{"compound": "Cd1 Hg1 Se2", "space_group": "P-4m2, No. 115", "method": "r2SCAN+rVV10", "mass density [g/cc]": 6.81, "E_compound − E_competing phases [meV atom⁻¹]": 17, "cohesive energy (E_coh) [eV/atom]": 2.34}
{"compound": "Cd2 O7 P2", "space_group": "C2/m, No. 12", "method": "DFT (r2SCAN)", "mass density [g/cc]": 4.82, "E_compound − E_competing phases [meV atom⁻¹]": -25, "cohesive energy (E_coh) [eV/atom]": 4.74, "lab value": "Cd2 O7 P2 (P-1): density 4.965 g/cm³"}
{"compound": "Ge6 Hf1 Mn6", "space_group": "P6/mmm, No. 191", "method": "DFT (r2SCAN)", "mass density [g/cc]": 8.58, "E_compound − E_competing phases [meV atom⁻¹]": 8, "cohesive energy (E_coh) [eV/atom]": 4.03, "density of states at the Fermi energy [per eV per atom]": 0.25}
{"compound": "Y4Sb3", "space_group": "I-43d", "system": "no spin", "method": "DFT (r2SCAN)", "mass density [g/cc]": 6.15, "cohesive energy (E_coh) [eV/atom]": 4.62, "density of states at the Fermi energy [per eV per atom]": 1.022}